DFT results

1. rhombohedral B5PAs3Sb in R3m, #160, (11-20) surface plane, 3.4 Å thick film: r²SCAN ionization energy 5.6 eV